We ran PBEsol on SiO2 (C2) (-2.4% (010) biaxial strain) and found that its energy relative to the unstrained cell is 4.307 meV/atom and its mean in-plane stress, positive in tension is -1.771 GPa.